Calculated properties

According to r²SCAN with spin–orbit coupling, Rb₅AuPoO₂ in P4/mmm has a r2SCAN+SOC band gap of 1.22 eV. At the HSE06 level, YbO(OH) in Pnma shows a calculated lowest direct bandgap of 5.20 eV. According to r²SCAN+rVV10, Tl3U3TcS8 in R-3m has a U-site μ_spin magnitude (incl. SOC) of 2.00 μB and a Tc-site μ_spin magnitude (incl. SOC) of 0.97 μB. According to r2SCAN, Ho3SbO3 in C2/m has a conduction-band density-of-states effective mass of 8.2 m_0, an effective conduction band density of states (300 K) of 5.9e+20 cm^-3, an energy difference between the first and second conduction bands of 0.29 eV, an effective hole mass of 0.32 m_0, a DOS effective mass m*_DOS (holes) of 1.3 m_0 and an effective DOS Nv (T = 300 K) of 3.8e+19 cm^-3. At the r2SCAN level, ScPd₄Ag in C2/m shows a real permittivity ε′ at 633 nm of 4.0 and an ε2 at 633 nm of 26. According to r²SCAN+U+rVV10 shifted to the HSE06 gap, KFeBr₃ in Pnma has a real part of the refractive index for E ∥ a at 589 nm of 1.93, a n (E ∥ b, λ = 589 nm) of 1.94 and an index of refraction along c at a wavelength of 589 nm of 1.95. According to r2SCAN, Hf₂Ni₆Al in P3̄m1 has a plasma frequency of 3.44 eV, a Fermi-surface rms average of vF of 3.66 ×10⁵ m/s, a ρλ of 17.0 ×10⁻¹⁶ Ω m², an ωp,min of 3.22 eV, a maximum plasma energy ħω_p of 3.85 eV and a ρλ product along the best axis of 14.9 ×10⁻¹⁶ Ω m². According to r2SCAN, Rb₂YPuO₆ in Fm3̄m has a volume of 15.7 Å3/atom.